SiO2/Si(001), Si dangling bond (backed by three Si, a model of the Pb1 centre) near the interface, 0.6 Å into the Si from interface 2, total charge 0, reaction: Si-H + HCl → Si-Cl + H2; HSE06 + transition-state theory with a kT/h prefactor (remark: one path at one site in one model; not checked against measurements); log10 of the zero-point-corrected forward rate per second (at 125 °C) 0.0; log10 of the zero-point-corrected forward rate per second (at 400 °C) 5.5; log10 of the zero-point-corrected reverse rate per second (at 125 °C) -8.5; log10 of the zero-point-corrected reverse rate per second (at 400 °C) 0.5
C_3≡Si• defect near the interface of SiO2 on the polar faces of 4H-SiC, 0.8 Å into the 4H-SiC from interface 1, the Si face, (0001), of 4H-SiC against SiO2, total charge 0, reaction: Si-H → bare Si + H in a nearby bond; HISS + transition-state theory with a kT/h prefactor (remark: one path at one site in one model; the bonds that change differ from those named; an end point may not be fully relaxed; the reactants have a lower arrangement; a lower spin state wasn't relaxed; the same calculation in HSE06 missed its lab check); log10 of the zero-point-corrected forward rate per second (at 125 °C) -39.3; log10 of the zero-point-corrected forward rate per second (at 400 °C) -17.8
Si dangling bond (two O neighbors and one Si neighbor) near the interface between SiO2 and Si0.75Ge0.25(110) pseudomorphically strained to Si, 1.4 Å into the amorphous SiO2 from interface 1, total charge 0, reaction: Si-H + H′2 → Si-H′ + HH′; RPBE + transition-state theory with a kT/h prefactor (remark: one path at one site in one model; the same calculation in HSE06 missed its lab check); log10 of the zero-point-corrected forward rate per second (at 125 °C) -9.4; log10 of the zero-point-corrected forward rate per second (at 400 °C) 0.0; log10 of the zero-point-corrected reverse rate per second (at 125 °C) -17.6; log10 of the zero-point-corrected reverse rate per second (at 400 °C) -4.9
near-interface Si dangling bond (back bonds: 2 Si, 1 O) in a HfO2/SiO2/Si(001) stack, 0.6 Å into the Si from interface 1, the upper (001) face of Si against SiO2, total charge 0, reaction: Si-Cl + H2O → Si-OH + HCl; RPBE + transition-state theory with a kT/h prefactor (remark: one path at one site in one model; the bonds that change differ from those named; not checked against measurements); log10 of the zero-point-corrected forward rate per second (at 125 °C) 7.6; log10 of the zero-point-corrected forward rate per second (at 400 °C) 10.0; log10 of the zero-point-corrected reverse rate per second (at 125 °C) -32.0; log10 of the zero-point-corrected reverse rate per second (at 400 °C) -13.4
missing O atom near the interface of amorphous SiO2 with amorphous InGaZnO4, atomistic model 2, 5.4 Å into the amorphous SiO2 from interface 1, total charge 0, reaction: Si-Si + HF → Si-F + H-Si; RPBE + transition-state theory with a kT/h prefactor (remark: one path at one site in one model; not checked against measurements); log10 of the zero-point-corrected forward rate per second (at 125 °C) -9.1; log10 of the zero-point-corrected forward rate per second (at 400 °C) 0.1; log10 of the zero-point-corrected reverse rate per second (at 125 °C) -14.4; log10 of the zero-point-corrected reverse rate per second (at 400 °C) -3.0